Crystal & Symmetry & Case & Theory & Remark & Result \\
\hline
trigonal CsMnCrF$_6$ & P312, No. 149 & - & LDA+U & - & largest spin moment on one atom 4.545 μB \\
Ca5Ga3 & Fmmm & neutral Ga vacancy (site 2 of 3), 32-atom cell & r2SCAN & doubtful: the average over energy may be far from the value at the Fermi level itself, and can even change the other way & density of states within about 0.4 eV of the Fermi level 0.740 states/eV per atom \\
orthorhombic CuTiGe(010) surface & Pnma, No. 62 & film 9.5 angstroms in thickness & r2SCAN+SOC & - & density of states within about 0.2 eV of the Fermi level 0.660 states/eV per atom \\
PtBiS & P213 & - & MS-B86bl & doubtful: it includes the strain energy of another functional's geometry & formation energy -0.2 eV/atom \\
RbLiRuF6 & P312 & - & r2SCAN+rVV10 & - & largest spin moment on one atom 1.346 μB \\
2H-WS$_2$ & P6$_3$/mmc, No. 194 & 2D sheet, 4-layer-thick film & r2SCAN+D3(BJ) & - & mean distance to the nearest neighbour 2.406 Å; height between the outermost atoms 21.77 Å; mean spacing of the layers 6.215 Å \\
half-Heusler YbPtSb & - & neutral missing Pt atom, supercell of 24 atoms & r2SCAN & - & mean outward shift of the defect site's first shell of neighbours -0.071 Å; largest shift of a host atom 0.248 Å \\
hexagonal Zn$_3$SeTe$_2$ & P6$_3$mc, No. 186 & - & PBEsol & - & elastic Debye temperature 233.1 K \\
trigonal HfZrCN & P3m1, No. 156 & neutral missing N atom (next to 6 Zr), 32-atom cell, chemical potentials of the pure elements & PET-MAD-S 1.6 (machine-learned potential) & - & formation energy 3.3 eV \\
trigonal RbGaSbH(11$\bar{2}$0) surface & P3m1, No. 156 & film 6.5 angstroms in thickness & HSE06 & - & distance between the film's outermost nuclei 6.176 Å; shortest distance between two atoms 1.606 Å \\
LaIrCoO6 & P312 & - & PBEsol & - & density of states within about 0.4 eV of the Fermi level 0.611 states/eV per atom; spin polarisation near the Fermi level -10.79 %; largest spin moment on one atom 0.819 μB \\
orthorhombic Mo$_5$B$_2$P & Fmmm, No. 69 & Ga substituting for B, substitution level 1/8 & r2SCAN & - & lattice constant a 8.585 Å; lattice constant b 8.510 Å; lattice constant c 11.10 Å; mean distance from the doped site to its nearest neighbour 2.219 Å; change in volume per atom 2.494 % \\